Calculated properties

Calculations on HCOOH adsorbed on bare TiN(100) (1.16 nm² cell) with r2SCAN+rVV10 (remark: not checked against measurements) yield an energy of molecular adsorption, with negative values meaning bound of -1.17 eV.

With rev-vdW-DF2//r2SCAN+rVV10, we obtain for tricarbonyl(cycloheptatriene)molybdenum adsorbed on native oxide of molybdenum, modeled as amorphous MoO₃ with 4.1 OH per nm² (1.46 nm² supercell) (remark: not checked against measurements; an electron probably moves on adsorption; one patch of a glass that a learned potential made) an energy of molecular adsorption, with negative values meaning bound of -1.00 eV.

Calculations on Si3H8 adsorbed on amorphous Al2O3 with 7.2 OH per nm² (1.11 nm² cell) with r2SCAN+rVV10 (remark: not checked against measurements; includes a surface proton's move; one patch of a glass that a learned potential made; the slab has a lower form) yield an energy of molecular adsorption, with negative values meaning bound of -0.83 eV.

Calculations on bis(ethylcyclopentadienyl)ruthenium adsorbed on a full inhibitor layer of (dimethylamino)trimethylsilane (bound by SiMe3(NMe2) + H* → SiC3H9* + C2H7N; 2.8 per nm²) on a-SiO₂ with an OH site density of 4.1 sites/nm² (1.45 nm² supercell) with ωB97M-V//r2SCAN+rVV10 (remark: not checked against measurements; one patch of a glass that a learned potential made; the slab has a lower form) yield an energy of molecular adsorption, with negative values meaning bound of -0.78 eV.